## Zr6FeTeS (P-6)
MACE-MPA-0 (machine-learned potential) results
polycrystalline transverse sound velocity: 2.668 km s⁻¹
ΘD (elastic): 328.4 K